1. cobalt monosilicide (P213), unsupported (111) film with a thickness of 0.76 nm, made, asymmetric 12-layer slab, Co-terminated top cut 0.71 Å above the underlying Si layer, ordered Cl adlayer of 3 atoms nm⁻² on top, 300 K, transport direction [10-1]: PBEsol on rescaled r2SCAN geometries (remark: not checked against measurements; functionals differ widely on its moments) ballistic conductance per width (Fermi level shifted by -0.2 eV) 2.94 G₀/nm, ballistic conductance per width (Fermi level shifted by -0.1 eV) 2.90 G₀/nm, ballistic conductance per width (Fermi level shifted by +0.1 eV) 2.66 G₀/nm, ballistic conductance per width (Fermi level shifted by +0.2 eV) 2.89 G₀/nm
2. diplatinum silicide (I4/mmm), unsupported (101) film with a thickness of 0.33 nm, made, 3 atomic planes, Pt termination top and bottom, bulk-truncated d12(Pt–Si) = 0.82 Å, 300 K, I ∥ [1-1-1]: PBEsol on rescaled r2SCAN geometries (remark: not checked against measurements) ballistic conductance per width 3.63 G₀/nm, ballistic conductance per cross-sectional area 0.859 ×10¹⁵ S/m², ratio to the bulk's ballistic conductance per area 1.06, ratio to the bulk's conductivity (at the same constant relaxation time) 0.740
3. CoSi2 (Fm-3m), free-standing 1.13 nm thick (110) film, 6 atomic layers, with 5 H atoms/nm² adsorbed in an ordered layer on the top face, 300 K, current along [1-10]: DFT (r2SCAN) (remark: not checked against measurements) ballistic conductance per width 9.85 G₀/nm, ballistic conductance per cross-sectional area 0.677 ×10¹⁵ S/m², ratio to the bulk's ballistic conductance per area 0.848, ratio to the bulk's conductivity (at the same constant relaxation time) 0.621, ratio to the clean film's ballistic conductance (along the same crystal direction) 1.04
4. hafnium nitride (Fm-3m), unsupported (100) film with a thickness of 1.8 nm, made, 8-layer slab at 300 K, current in the [001] direction: RPBE on rescaled r2SCAN geometries (remark: not checked against measurements) ballistic conductance per width 20.7 G₀/nm, ballistic conductance per cross-sectional area 0.879 ×10¹⁵ S/m², ratio to the bulk's ballistic conductance per area 0.843, ratio to the bulk's conductivity (at the same constant relaxation time) 0.753
5. tungsten (Im-3m), unsupported (110) film with a thickness of 1.12 nm, made, slab of 5 atomic layers, ordered Cl adlayer (7 atoms/nm²) on the top surface, 300 K, transport along [001]: DFT (r2SCAN) (remark: not checked against measurements; the adsorbed atoms are so close that they probably repel and overlap) ballistic conductance per width 11.7 G₀/nm, ballistic conductance per cross-sectional area 0.805 ×10¹⁵ S/m², ratio to the bulk's ballistic conductance per area 0.920, ratio to the bulk's conductivity (at the same constant relaxation time) 0.619, ratio to the clean film's ballistic conductance (along the same crystal direction) 0.660
6. Pd2Al3 (P-3m1), unsupported (0001) film with a thickness of 0.52 nm, made, 5 atomic planes, Al termination top and bottom, bulk-truncated d12(Al–Pd) = 1.02 Å, 300 K, I ∥ [11-20]: RPBE on rescaled r2SCAN geometries (remark: not checked against measurements) ballistic conductance per width 4.69 G₀/nm, ballistic conductance per cross-sectional area 0.695 ×10¹⁵ S/m², ratio to the bulk's ballistic conductance per area 1.27, ratio to the bulk's conductivity (at the same constant relaxation time) 1.27
7. platinum dialuminide (Fm-3m), unsupported (100) film with a thickness of 0.49 nm, made, 3 atomic layers, Al-terminated on both sides, T = 300 K, transport along [001]: PBEsol + non-self-consistent spin-orbit coupling on rescaled r2SCAN geometries (remark: not checked against measurements) ballistic conductance per width (Fermi level shifted by -0.2 eV) 4.63 G₀/nm, ballistic conductance per width (Fermi level shifted by -0.1 eV) 4.73 G₀/nm, ballistic conductance per width (Fermi level shifted by +0.1 eV) 4.54 G₀/nm, ballistic conductance per width (Fermi level shifted by +0.2 eV) 4.37 G₀/nm
8. tantalum phosphide (I41md), unsupported (001) film with a thickness of 0.57 nm, made, 4-atomic-layer asymmetric slab, ordered N adsorption on the Ta-terminated top side at 9 × 10¹⁴ atoms/cm², 300 K, conduction along the low-conductance in-plane <100> axis: RPBE on rescaled r2SCAN geometries (remark: not checked against measurements) ballistic conductance per width 4.98 G₀/nm, ballistic conductance per cross-sectional area 0.672 ×10¹⁵ S/m², ratio to the bulk's ballistic conductance per area 13.3, ratio to the bulk's conductivity (at the same constant relaxation time) 8.00
9. triniobium aluminide (Pm-3n), unsupported (100) film with a thickness of 1.24 nm, made, 9 atomic layers thick, Al/Nb-terminated on both sides, at 300 K, current parallel to the better-conducting in-plane <100> axis: RPBE on rescaled r2SCAN geometries (remark: not checked against measurements; functionals differ widely on its moments) ballistic conductance per width (Fermi level shifted by -0.2 eV) 8.19 G₀/nm, ballistic conductance per width (Fermi level shifted by -0.1 eV) 8.76 G₀/nm, ballistic conductance per width (Fermi level shifted by +0.1 eV) 8.47 G₀/nm, ballistic conductance per width (Fermi level shifted by +0.2 eV) 8.66 G₀/nm
10. rhenium (P63/mmc), unsupported (0001) film with a thickness of 1.78 nm, made, 8-layer slab at 300 K, current in the [1-100] direction: DFT (r2SCAN) (remark: not checked against measurements) ballistic conductance per width (Fermi level shifted by -0.2 eV) 30.6 G₀/nm, ballistic conductance per width (Fermi level shifted by -0.1 eV) 27.0 G₀/nm, ballistic conductance per width (Fermi level shifted by +0.1 eV) 22.5 G₀/nm, ballistic conductance per width (Fermi level shifted by +0.2 eV) 22.9 G₀/nm
11. Al2Sc (Fd-3m), unsupported (100) film with a thickness of 0.5 nm, made, 5 atomic layers, Al-terminated on both faces, 300 K, current along the more conductive in-plane <110> axis: DFT (r2SCAN) (remark: not checked against measurements) ballistic conductance per width (Fermi level shifted by -0.2 eV) 3.71 G₀/nm, ballistic conductance per width (Fermi level shifted by -0.1 eV) 3.62 G₀/nm, ballistic conductance per width (Fermi level shifted by +0.1 eV) 2.69 G₀/nm, ballistic conductance per width (Fermi level shifted by +0.2 eV) 2.80 G₀/nm
12. palladium silicide (P-62m), unsupported (11-20) film with a thickness of 0.32 nm, made, [0001] transport at 300 K, asymmetrically terminated film of 5 atomic planes, Pd outermost on top with the next Pd plane 0.44 Å below the cut: PBEsol + non-self-consistent spin-orbit coupling on rescaled r2SCAN geometries (remark: not checked against measurements) ballistic conductance per width (Fermi level shifted by +0.1 eV) 1.59 G₀/nm
13. Ta2N (P-3m1), free-standing 1.17 nm thick (01-11) film, 15 atomic layers, both faces Ta-terminated and cut 0.18 Å above the next N layer, 300 K, current along [2-1-10]: PBEsol + non-self-consistent spin-orbit coupling on rescaled r2SCAN geometries (remark: not checked against measurements) ballistic conductance per width 8.38 G₀/nm, ballistic conductance per cross-sectional area 0.557 ×10¹⁵ S/m², ratio to the bulk's ballistic conductance per area 0.851, ratio to the bulk's conductivity (at the same constant relaxation time) 0.590
14. tungsten carbide (P-6m2), unsupported (0001) film with a thickness of 0.71 nm, made, 5 atomic layers, W-terminated on both sides, ordered H adlayer of 6.8 atoms/nm² on the top surface, T = 300 K, transport along [1-100]: RPBE on rescaled r2SCAN geometries (remark: not checked against measurements) ballistic conductance per width 6.18 G₀/nm, ballistic conductance per cross-sectional area 0.670 ×10¹⁵ S/m², ratio to the bulk's ballistic conductance per area 2.44, ratio to the bulk's conductivity (at the same constant relaxation time) 1.90, ratio to the clean film's ballistic conductance (along the same crystal direction) 1.20
15. Al3Ir (P63/mmc), unsupported (10-10) film with a thickness of 1.2 nm, made, 10 atomic layers, Al-terminated on both sides, T = 300 K, transport along [1-210]: DFT (r2SCAN) (remark: not checked against measurements; partly reconstructed from the ideal cut) ballistic conductance per width 5.09 G₀/nm, ballistic conductance per cross-sectional area 0.328 ×10¹⁵ S/m², ratio to the bulk's ballistic conductance per area 1.40, ratio to the bulk's conductivity (at the same constant relaxation time) 1.30
16. niobium arsenide (I41md), unsupported (100) film with a thickness of 1.73 nm, made, 10-layer slab at 300 K, current in the [010] direction: RPBE on rescaled r2SCAN geometries (remark: not checked against measurements; functionals differ widely on its moments; very sensitive to the Fermi level) ballistic conductance per width (Fermi level shifted by -0.2 eV) 6.87 G₀/nm, ballistic conductance per width (Fermi level shifted by -0.1 eV) 5.48 G₀/nm, ballistic conductance per width (Fermi level shifted by +0.1 eV) 4.11 G₀/nm, ballistic conductance per width (Fermi level shifted by +0.2 eV) 4.25 G₀/nm
17. ditantalum silicide (I4/mcm), unsupported (100) film with a thickness of 0.41 nm, made, 4 atomic layers, Si-terminated on both sides, T = 300 K, transport along [010]: RPBE on rescaled r2SCAN geometries (remark: not checked against measurements) ballistic conductance per width (Fermi level shifted by -0.2 eV) 2.82 G₀/nm, ballistic conductance per width (Fermi level shifted by -0.1 eV) 2.70 G₀/nm, ballistic conductance per width (Fermi level shifted by +0.1 eV) 2.50 G₀/nm, ballistic conductance per width (Fermi level shifted by +0.2 eV) 2.90 G₀/nm
18. Co (P63/mmc), free-standing 0.79 nm thick (0001) film, 4 atomic layers, with 9.6 F atoms/nm² adsorbed in an ordered layer on the top face, 300 K, current along [1-100]: RPBE on rescaled PBEsol geometries (remark: not checked against measurements; a lower magnetic state may have been missed) ballistic conductance per width 10.2 G₀/nm, ballistic conductance per cross-sectional area 0.975 ×10¹⁵ S/m², ratio to the bulk's ballistic conductance per area 0.941, ratio to the bulk's conductivity (at the same constant relaxation time) 0.972, share of the ballistic conductance in the majority spin channel 46 %, ratio to the clean film's ballistic conductance (along the same crystal direction) 0.905
19. Ni2Al3 (P-3m1), unsupported (10-10) film with a thickness of 0.76 nm, made, 7 atomic layers, Al-terminated on both sides, T = 300 K, transport along [1-210]: RPBE on rescaled r2SCAN geometries (remark: not checked against measurements) ballistic conductance per width (Fermi level shifted by -0.2 eV) 4.14 G₀/nm, ballistic conductance per width (Fermi level shifted by -0.1 eV) 4.09 G₀/nm, ballistic conductance per width (Fermi level shifted by +0.1 eV) 5.03 G₀/nm, ballistic conductance per width (Fermi level shifted by +0.2 eV) 5.80 G₀/nm
20. titanium (P63/mmc), unsupported (10-11) film with a thickness of 1.11 nm, made, 10 atomic layers, both surfaces Ti-terminated and cleaved 0.37 Å above the next layer, T = 300 K, transport along [1-210]: RPBE on rescaled r2SCAN geometries (remark: not checked against measurements; functionals differ widely on its moments) ballistic conductance per width (Fermi level shifted by -0.2 eV) 8.44 G₀/nm, ballistic conductance per width (Fermi level shifted by -0.1 eV) 8.56 G₀/nm, ballistic conductance per width (Fermi level shifted by +0.1 eV) 7.36 G₀/nm, ballistic conductance per width (Fermi level shifted by +0.2 eV) 7.34 G₀/nm
21. TaAs (I41md), free-standing 1.17 nm thick (001) film, 8 atomic layers, unlike faces with the top one Ta-terminated, with 8.4 F atoms/nm² adsorbed in an ordered layer on the top face, 300 K, current along the more conductive in-plane <100> axis: PBEsol on rescaled r2SCAN geometries (remark: not checked against measurements) ballistic conductance per width 6.19 G₀/nm, ballistic conductance per cross-sectional area 0.412 ×10¹⁵ S/m², ratio to the bulk's ballistic conductance per area 10.2, ratio to the bulk's conductivity (at the same constant relaxation time) 7.44
22. platinum (Fm-3m), unsupported (111) film with a thickness of 0.68 nm, made, slab of 3 atomic layers, ordered H adlayer (7.5 atoms/nm²) on the top surface, 300 K, transport along [10-1]: r2SCAN on rescaled PBEsol geometries (remark: not checked against measurements) ballistic conductance per width 12.4 G₀/nm, ballistic conductance per cross-sectional area 1.41 ×10¹⁵ S/m², ratio to the bulk's ballistic conductance per area 0.694, ratio to the bulk's conductivity (at the same constant relaxation time) 0.549, ratio to the clean film's ballistic conductance (along the same crystal direction) 0.782
23. ditungsten nitride (I41/amd), unsupported (101) film with a thickness of 1.13 nm, made, T = 300 K, J ∥ [1-1-1], thickness 18 atomic layers, W outermost on both faces, cuts 0.94 Å above the N/W layer beneath: RPBE on rescaled r2SCAN geometries (remark: not checked against measurements; functionals differ widely on its moments) ballistic conductance per width (Fermi level shifted by -0.2 eV) 5.47 G₀/nm, ballistic conductance per width (Fermi level shifted by -0.1 eV) 6.10 G₀/nm, ballistic conductance per width (Fermi level shifted by +0.1 eV) 5.85 G₀/nm, ballistic conductance per width (Fermi level shifted by +0.2 eV) 5.52 G₀/nm
24. Ag (Fm-3m), free-standing 0.71 nm thick (111) film, 3 atomic layers, with 6.9 O atoms/nm² adsorbed in an ordered layer on the top face, 300 K, current along [10-1]: RPBE on rescaled r2SCAN geometries (remark: not checked against measurements) ballistic conductance per width (Fermi level shifted by -0.2 eV) 3.94 G₀/nm, ballistic conductance per width (Fermi level shifted by -0.1 eV) 4.44 G₀/nm, ballistic conductance per width (Fermi level shifted by +0.1 eV) 4.89 G₀/nm, ballistic conductance per width (Fermi level shifted by +0.2 eV) 4.97 G₀/nm